* RuFeZn4 in Pmmm: r2SCAN-L density of states within about 0.2 eV of the Fermi level 0.508 states/eV per atom, spin polarisation near the Fermi level -24.64 %, largest spin moment on one atom 2.308 μB
* Hf2CrIr2CuGa2 in P-4m2: DFT-PBEsol density of states within about 0.2 eV of the Fermi level 0.475 states/eV per atom, spin polarisation near the Fermi level -41.61 %, largest spin moment on one atom 1.589 μB
* manganese iron selenide (MnFeSe2) in P-4m2: DFT (LDA) density of states within about 0.2 eV of the Fermi level 0.906 states/eV per atom, mean Fermi velocity 2.347 10⁵ m/s, spin polarisation near the Fermi level 4.20 %, largest spin moment on one atom 1.707 μB
* strontium nickel palladium telluride (Sr2NiPdTe4) in C2/m: DFT-PBEsol density of states within about 0.2 eV of the Fermi level 0.349 states/eV per atom
* Rh5Zn4Al in P4/mmm: DFT-r2SCAN density of states within about 0.2 eV of the Fermi level 0.446 states/eV per atom
* MgZr3O in Cmcm: DFT-r2SCAN density of states within about 0.2 eV of the Fermi level 0.555 states/eV per atom, shear modulus (Hill average) 68.35 GPa, Young's modulus (Hill average) 169.5 GPa, Poisson's ratio (Hill average) 0.240, longitudinal speed of sound in a polycrystal 5.955 km/s, transverse speed of sound in a polycrystal 3.483 km/s
* NbRu5Al4 intermetallic in P4/mmm, under 3 GPa: MS-B86bl density of states within about 0.2 eV of the Fermi level 0.594 states/eV per atom
* Ti3Ru intermetallic in P4/mmm: MN15-L density of states within about 0.2 eV of the Fermi level 1.108 states/eV per atom, mean Fermi velocity 2.852 10⁵ m/s